r2SCAN predicts that Tl3Er5 (P6_3/mcm, hexagonal) has a Bader partial charge averaged over Er sites of 1.26 e and a Bader partial charge averaged over Tl sites of -2.10 e.

r²SCAN+rVV10 gives Tl2Cs2Se3 (C2/m, monoclinic) a Bader partial charge averaged over Cs sites of 0.79 e, a Bader partial charge averaged over Tl sites of 0.53 e and a Bader partial charge averaged over Se sites of -0.88 e.

r2SCAN predicts that Al3Sr (Pmmn, orthorhombic) has a Bader partial charge averaged over Sr sites of 1.25 e and a Bader partial charge averaged over Al sites of -0.42 e.

r2SCAN gives Sr2In3Sn (Cm) a Bader partial charge averaged over Sr sites of 1.33 e, a Bader partial charge averaged over In sites of -0.56 e and a Bader partial charge averaged over Sn sites of -0.99 e.

r2SCAN predicts that Cu2MgLa2 (P4/mbm, tetragonal) has a Bader partial charge averaged over La sites of 1.18 e, a Bader partial charge averaged over Mg sites of 0.56 e and a Bader partial charge averaged over Cu sites of -1.46 e.

r2SCAN predicts that Yb2OS2 (P2_1/c, monoclinic) has a Bader partial charge averaged over Yb sites of 1.96 e, a Bader partial charge averaged over O sites of -1.39 e and a Bader partial charge averaged over S sites of -1.26 e.

r2SCAN predicts that Zn6YBa2 (P6/mmm, hexagonal) has a Bader partial charge averaged over Ba sites of 1.13 e, a Bader partial charge averaged over Y sites of 1.62 e and a Bader partial charge averaged over Zn sites of -0.65 e.

r²SCAN+rVV10 predicts that ZnTlLiCl4 (P2_1/m, monoclinic) has a Bader partial charge averaged over Li sites of 0.91 e, a Bader partial charge averaged over Tl sites of 0.79 e, a Bader partial charge averaged over Zn sites of 1.15 e and a Bader partial charge averaged over Cl sites of -0.71 e.

r2SCAN gives Pb3FeZr5 (P6_3/mcm, hexagonal) a Bader partial charge averaged over Zr sites of 1.13 e, a Bader partial charge averaged over Fe sites of -1.18 e and a Bader partial charge averaged over Pb sites of -1.50 e.

r2SCAN predicts that Y2C (P63/mmc) has a Bader partial charge averaged over Y sites of 1.25 e and a Bader partial charge averaged over C sites of -2.40 e.

r2SCAN gives AgSrF4 (I4_1/a, tetragonal) a Bader partial charge averaged over Ag sites of 1.24 e, a Bader partial charge averaged over Sr sites of 1.73 e and a Bader partial charge averaged over F sites of -0.74 e.

r2SCAN gives Ga2RuMg (Cmcm, orthorhombic) a Bader partial charge averaged over Mg sites of 1.58 e, a Bader partial charge averaged over Ru sites of -1.41 e and a Bader partial charge averaged over Ga sites of -0.09 e.

r²SCAN+U predicts that cubic lanthanum cobaltite has a Bader partial charge averaged over Co sites of 1.55 e and a Bader partial charge averaged over O sites of -1.24 e.

r2SCAN gives GaPt2Zr2Sb (I-42d, tetragonal) a Bader partial charge averaged over Zr sites of 1.78 e, a Bader partial charge averaged over Pt sites of -1.80 e, a Bader partial charge averaged over Ga sites of 0.17 e and a Bader partial charge averaged over Sb sites of -0.11 e.

r²SCAN+rVV10 gives Cs2PaI2Cl4 (I4/mmm) a Bader partial charge averaged over Cs sites of 0.87 e, a Bader partial charge averaged over Pa sites of 2.34 e, a Bader partial charge averaged over I sites of -0.61 e and a Bader partial charge averaged over Cl sites of -0.71 e.

r2SCAN predicts that CuPt2Mg3 (Cmmm, orthorhombic) has a Bader partial charge averaged over Mg sites of 1.61 e, a Bader partial charge averaged over Pt sites of -1.97 e and a Bader partial charge averaged over Cu sites of -0.88 e.

r2SCAN gives Au4AgGe (Amm2, orthorhombic) a Bader partial charge averaged over Ag sites of 0.26 e, a Bader partial charge averaged over Au sites of -0.17 e and a Bader partial charge averaged over Ge sites of 0.41 e.

r2SCAN predicts that Cr4MnCdS8 (F-43m, cubic) has a Bader partial charge averaged over Cd sites of 0.94 e, a Bader partial charge averaged over Mn sites of 1.24 e, a Bader partial charge averaged over Cr sites of 1.43 e and a Bader partial charge averaged over S sites of -0.99 e.

r2SCAN gives ZnCa2Ba (Immm, orthorhombic) a Bader partial charge averaged over Ba sites of 0.87 e, a Bader partial charge averaged over Ca sites of 0.75 e and a Bader partial charge averaged over Zn sites of -2.37 e.

r2SCAN predicts that SrBON (P21/c) has a Bader partial charge averaged over Sr sites of 1.59 e, a Bader partial charge averaged over B sites of 2.28 e, a Bader partial charge averaged over O sites of -1.61 e and a Bader partial charge averaged over N sites of -2.26 e.

r²SCAN+rVV10 predicts that C8H2Cl5N (P2_1/m, monoclinic) has a Bader partial charge averaged over C sites of 0.22 e, a Bader partial charge averaged over H sites of 0.12 e, a Bader partial charge averaged over N sites of -1.10 e and a Bader partial charge averaged over Cl sites of -0.18 e.

r2SCAN predicts that Zn6Nb2Ti (P6/mmm, hexagonal) has a Bader partial charge averaged over Ti sites of 1.18 e, a Bader partial charge averaged over Nb sites of 0.86 e and a Bader partial charge averaged over Zn sites of -0.48 e.

r2SCAN gives ZnCu2SiTe2Se2 (Fmm2, orthorhombic) a Bader partial charge averaged over Cu sites of 0.31 e, a Bader partial charge averaged over Zn sites of 0.70 e, a Bader partial charge averaged over Si sites of 1.38 e, a Bader partial charge averaged over Te sites of -0.46 e and a Bader partial charge averaged over Se sites of -0.89 e.

r2SCAN gives SnCo2Fe4Si (P-4m2, tetragonal) a Bader partial charge averaged over Fe sites of 0.11 e, a Bader partial charge averaged over Co sites of -0.29 e, a Bader partial charge averaged over Sn sites of 0.13 e and a Bader partial charge averaged over Si sites of 0.01 e.

r2SCAN predicts that Mo5Re24 (I-43m) has a Bader partial charge averaged over Mo sites of 0.72 e and a Bader partial charge averaged over Re sites of -0.15 e.

r2SCAN predicts that Al2Cu5Fe (P4/mmm, tetragonal) has a Bader partial charge averaged over Fe sites of -0.15 e, a Bader partial charge averaged over Cu sites of -0.60 e and a Bader partial charge averaged over Al sites of 1.58 e.

r2SCAN gives Pd2YBa3O9 (P6_3/mmc, hexagonal) a Bader partial charge averaged over Ba sites of 1.61 e, a Bader partial charge averaged over Y sites of 2.18 e, a Bader partial charge averaged over Pd sites of 1.54 e and a Bader partial charge averaged over O sites of -1.12 e.

r2SCAN predicts that Y2AuGa3 (P3m1) has a Bader partial charge averaged over Y sites of 1.66 e, a Bader partial charge averaged over Au sites of -1.61 e and a Bader partial charge averaged over Ga sites of -0.57 e.

r2SCAN gives La2Co3Al9 (C2/c) a Bader partial charge averaged over La sites of 1.13 e, a Bader partial charge averaged over Co sites of -2.68 e and a Bader partial charge averaged over Al sites of 0.64 e.

r2SCAN predicts that AgZr2C (Cmcm, orthorhombic) has a Bader partial charge averaged over Zr sites of 1.60 e, a Bader partial charge averaged over Ag sites of -1.00 e and a Bader partial charge averaged over C sites of -2.20 e.

r²SCAN+U+rVV10 predicts that VHg3Se2F6 (C2/m, monoclinic) has a Bader partial charge averaged over Hg sites of 0.69 e, a Bader partial charge averaged over V sites of 2.44 e, a Bader partial charge averaged over Se sites of -0.14 e and a Bader partial charge averaged over F sites of -0.70 e.

r2SCAN gives Nb2Ti3B6 (Cmmm, orthorhombic) a Bader partial charge averaged over Ti sites of 1.45 e, a Bader partial charge averaged over Nb sites of 0.93 e and a Bader partial charge averaged over B sites of -1.03 e.